Computed values

Formula  Case  Theory  Remark  Result
α-PdCl₂ (110) surface  reaction Pd(PMe3)* + PMe3(g) → Pd(PMe3)2* at a top Pd atom (originally bonded to 4 Cl), 1.55 nm² cell  RPBE//r2SCAN+rVV10  not checked against measurements; a state may be metastable  reaction energy of the ligand's uptake -0.78 eV
amorphous Si₂₈B₂₄N₅₄C₈H₁₀ cell representing SiBCN with 8 at.% H  reaction Si-N + HBr → Si-Br + H-N of one molecule with one Si-N bond, at one 1.78 Å bond picked for a low transition state, with the attacked Si bonded to 3 N and 1 C, and the leaving N to 3 Si at angles of 107° and 119° to the bond  r2SCAN+rVV10  the glass is a bond-switching model; other bonds change too; this glass's gap and easiest reactions may be those of defects; the molecule splits at another bond first; the attacked bond doesn't fully break  ZPE(products) − ZPE(free reactant molecule) − ZPE(empty glass) 0.16 eV